PBEsol on HSE06 geometries gives La on Hf's site next to W on Hf's site in monoclinic HfO2 in P21/c (charge -1, spin 1, about C1 symmetry) a net spin on all the Hf atoms of 0.13 electrons, a net spin on all the La atoms of 0.01 electrons, a net spin on all the O atoms of 0.52 electrons and a net spin on all the W atoms of 1.34 electrons.